- Ca2FePt3Ge4 (space group P-4m2): r²SCAN V/N 18.5 Å^3/atom